ordered Mg2Si0.5Ge0.5 [R-3m, No. 166] was studied in GGA-PBEsol (remark: doubtful: the gap is so narrow that the bands may be crossed or inverted), where its calculated band gap equals 0.08 eV.